Calculated properties

[r2SCAN] hexagonal Al3Hf2C4 [P63/mmc, #194]: formation energy = -0.63 eV per atom
[r2SCAN] tetragonal La2GeS [I41/amd, #141], (101) surface: surface energy = 0.87 J/m²
[r²SCAN+rVV10] CsScSe2 [R-3m]: shear modulus = 27 GPa, Young's modulus = 68 GPa
[r²SCAN+rVV10] zinc-blende GaP [F-43m, #216]: theoretical least direct gap = 2.41 eV; vs experiment: smallest direct gap = 2.76 eV (300 K)